Calculated properties

We ran ωB97M-V//ωB97X-D3(BJ) on the gas-phase dissociation SiCpCl⁺ → SiCl + Cp⁺ (remark: not checked against measurements) and found that its dissociation energy at 0 K is 3.45 eV.